Computed values

scalar-relativistic LDA predicts that the hydrogen–zirconium neutral-atom pair in isolation (collision treated classically, repulsive wall only, lowest state found, as a function of relative translational energy) (remark: not checked against measurements) has a diffusion cross section at 100 eV of 1.10 Å², a diffusion cross section at 300 eV of 0.498 Å², a diffusion cross section at 1000 eV of 0.164 Å² and a diffusion cross section at 3000 eV of 0.0518 Å².